DFT results

[LAK] CdSnP2 chalcopyrite, sodium dopant on a cadmium site (NaCd), 1 in 10 (remark: doubtful: it includes the strain energy of another functional's geometry): substitution energy = 1.0 eV
[N12] monoclinic Li2In2STe3 (space group C2, #5), antimony dopant on a tellurium site (SbTe) (site 1 of 2), 1 in 12 (remark: doubtful: it includes the strain energy of another functional's geometry): substitution energy = 1.6 eV